InGaZnO4 (amorphous, low density, 5.24 g/cm³), Ga atom (bonded to 4 O; 3.78 Å from the defect) at an O vacancy holding one H (charge -1; as H on metal; the missing O was bonded to 1 In, 2 Ga and 1 Zn; nearest metals Zn at 1.6 Å, In at 2.0 Å, Ga at 2.3 Å, In at 3.2 Å and Ga at 3.4 Å) by r²SCAN (remark: such values missed their lab check; a learned potential made the glass; it may ionize in a larger cell; metals trap two of the electrons, and in HSE06 such forms are almost never as stable as charge +1) -> ⁷¹Ga quadrupolar coupling constant C_Q 13.8 MHz, electric-field-gradient (EFG) asymmetry η 0.59